W$_{3}$Ta$_{2}$Ge$_{5}$Si$_{5}$ in Cm, neutral vacant Si site ($\mathrm{Va_{Si}}$) (next to 3 Ge, 2 Si, 1 Ta and 4 W), vs. pure elements, 45 atoms/cell by PET-OMat-S (machine-learned potential) → formation energy 2.0 eV
Sn3Si5C4Ge4 in P3m1, neutral C vacancy (site 1 of 4), 48-atom cell, from the pure elements by r²SCAN → formation energy 0.5 eV